Simulation summary

We ran r2SCAN on CoMnN2 (space group I-42d, No. 122) and found that its magnetization M is 0.00 μ_B/atom. When zinc-blende AlAs (space group F-43m) is calculated with HSE06, the magnetization M is 0.00 μ_B/atom. We ran r2SCAN on Sc7Al (space group P-3m1, No. 164) (remark: the magnetic order is undecided) and found that its magnetization M is 0.23 μ_B/atom. We ran r2SCAN on Li3TaO4 (space group C2/m, No. 12) and found that its magnetization M is 0.00 μ_B/atom. We ran r2SCAN on CaBe2P2 (space group P-3m1, No. 164) and found that its magnetization M is 0.00 μ_B/atom. When triclinic RbNbO3 is calculated with r2SCAN, the magnetization M is 0.00 μ_B/atom. We ran r2SCAN on Ta2IrPtGaGe (space group R3m, No. 160) and found that its magnetization M is 0.00 μ_B/atom. When Ti4NiCd2 (space group I4/mmm, No. 139) is calculated with r2SCAN (remark: the magnetic order is undecided), the magnetization M is 0.00 μ_B/atom. We ran r2SCAN+rVV10 on NaAgAl2Se4 (space group I-4, No. 82) and found that its magnetization M is 0.00 μ_B/atom. When BaAg2GeS4 (space group I-42m, No. 121) is calculated with r2SCAN, the magnetization M is 0.00 μ_B/atom. When ScWN3 (space group C2/c, No. 15) is calculated with MS2, the magnetization M is 0.00 μ_B/atom. When Y2CuO4 (space group Cmce) is calculated with r2SCAN+U+rVV10, the magnetization M is 0.00 μ_B/atom. When Ga37As34 (space group P3, No. 143) is calculated with r2SCAN+rVV10, the magnetization M is 0.00 μ_B/atom. We ran r2SCAN+rVV10 on Mg4In4SiTe12 (space group P3, No. 143) and found that its magnetization M is 0.00 μ_B/atom. We ran r2SCAN on Ti3Fe2Co4GaGe2 (space group P3m1) and found that its magnetization M is 0.00 μ_B/atom. When CsPd2S3 (space group R-3m) is calculated with r2SCAN+rVV10, the magnetization M is 0.00 μ_B/atom.